Formula; Symmetry; System; Functional; Remark; Result
H interstitial near the interface of noncrystalline SiO₂ on noncrystalline InGaZnO₄ (model 2); -; distance to interface 1 = 1.5 Å, in a-SiO₂, CN(O) = 1 at q = +1, CN(O) = 1 at q = -1; TASK; "one site in one model; one charge is only metastable; includes a wider rearrangement of the stack; the H stays a proton, with its electrons on the stack's own atoms; its depth differs with its charge; the same calculation in HSE06 missed its lab check"; +1/-1 trap level above the valence band edge of amorphous InGaZnO₄ 2.58 eV
tricarbonyl(1,3-cyclohexadiene)ruthenium adsorbed on α-cristobalite SiO2(101) with 4.9 single silanols per nm²; -; coverage 0.61 per nm², intact; rev-vdW-DF2//r2SCAN+rVV10; the same calculation in r2SCAN+rVV10 missed its lab check; electronic adsorption energy ΔE_ads, exothermic negative -0.57 eV
F-loss channel forming Co(CO)₂⁻ in DEA to gaseous CoF(CO)₂; -; -; r2SCAN-D4//ωB97X-D3(BJ); "not checked against measurements; a ground state's spin is unsure"; 0 K thermochemical limit for the reaction 3.67 eV
amorphous 3:1:1 indium-gallium-zinc oxide; -; "O atom (neighbours Zn at 1.85 Å (which has 4 O), In at 2.09 Å (5 O), In at 2.19 Å (4 O), Zn at 2.42 Å (4 O); 2.55 Å from the defect) at an O vacancy holding one H (charge +1; as H on metal; the missing O was bonded to 2 In and 1 Zn; nearest metals In at 1.9 Å, In at 2.2 Å, Zn at 3.0 Å, Ga at 3.2 Å and In at 3.7 Å)"; HSE06 ΔSCF on r2SCAN geometries; "not checked against measurements; a learned potential made the glass; includes a lasting rearrangement of the glass; without the cell's charged background, about 0.2 eV higher per unit of positive charge"; O 1s XPS binding energy shift vs. the mean over O atoms in the defect-free film 0.25 eV
β-ZrF₄(100) with one additional formula unit of ZrF₄; -; ligand transfer F* + TiCl4 → Cl* + TiFCl3, which hands Cl to the added Zr atom (originally bonded to 6 F), 1.54 nm² surface cell; r2SCAN+rVV10; -; length of the newly formed Cl-Zr bond in the product 2.33 angstrom
amorphous In-Ga oxide (In:Ga = 3:1); -; "O atom (bonded to 3 In; 2.67 Å from the defect) at an O vacancy holding one H (charge +1; as H on metal; the missing O was bonded to 3 In and 1 Ga; nearest metals Ga at 1.8 Å, In at 2.3 Å, In at 2.4 Å, In at 2.8 Å and In at 3.7 Å)"; r²SCAN; "such values missed their lab check; a learned potential made the glass"; "C_Q(¹⁷O) 5.39 MHz; EFG tensor asymmetry 0.63"
Cu; Fm-3m, No. 225; Al_Cu + H_i defect complex, 108-site supercell, pair separation 2.03 Å, 4 common host neighbors, H coordinated by 5 Cu; PBEsol on rescaled r2SCAN geometries; not checked against measurements; binding energy (positive for attraction) -0.196 eV
Al₃Os₂; I4/mmm, No. 139; vacancy on the Al sublattice; GGA-PBEsol; "the same calculation in r2SCAN missed its lab check on diffusion in compounds; uses lower magnetic states in which it wasn't relaxed"; effective defect formation energy in the stoichiometric compound at 300 °C 2.37 eV